First-principles data

Task: estimate the rVV10 result for La2CF2 (space group P-3m1).
Answer: θ_D from elastic constants 352.9 K

Task: estimate the PBEsol result for TaAgPtZn (space group I-4m2).
Answer: θ_D from elastic constants 225.0 K

Q: What does PBEsol give for Au2Ag3 (space group Immm)?
A: The θ_D from elastic constants is 209.5 K.

Task: estimate the PBEsol result for Lu2GaAl2N5 (space group I-4m2).
Answer: θ_D from elastic constants 387.1 K

Q: What does r2SCAN give for ZnCdCu4O6 (zinc cadmium copper oxide) (space group Pmm2)?
A: The θ_D from elastic constants is 355.6 K.

Task: estimate the PBEsol result for intermetallic NbNiCu2 (space group P4mm).
Answer: θ_D from elastic constants 354.8 K

Q: What does LDA give for Ba2CdO3 (space group P-3m1)?
A: The θ_D from elastic constants is 256.8 K.

Task: estimate the PBEsol result for Li2ZnGeTe4 (space group I-4).
Answer: θ_D from elastic constants 169.2 K

Task: estimate the SevenNet-0+D3(BJ) (machine-learned potential) result for Al4PAs2Sb (space group I-4).
Answer: θ_D from elastic constants 330.9 K

Q: What does LDA give for L12 PtCo3?
A: The θ_D from elastic constants is 451.8 K.

Task: estimate the BEEF-vdW result for Mg2HgZnS4 (magnesium mercury zinc sulfide) (space group P-4m2).
Answer: θ_D from elastic constants 265.4 K

Task: estimate the PBEsol result for SnTe (space group R3m).
Answer: θ_D from elastic constants 223.9 K
As measured, SnTe (phase not stated) has a Debye temperature of 132 K (85 to 250 K, from Mössbauer recoil-free fraction, Mössbauer effect).